Computed values

According to PET-OMAD-S (machine-learned potential), the (10-10) surface plane of YCu3Ga2 intermetallic [#194] (7.1 Å film) has a surface energy per unit area of 1.6 J/m².
At the r2SCAN+D3(BJ) level, Hf5S3Se5Te2 [#156] shows an average DOS within approximately ±0.4 eV of the Fermi level of 0.201 states/eV per atom.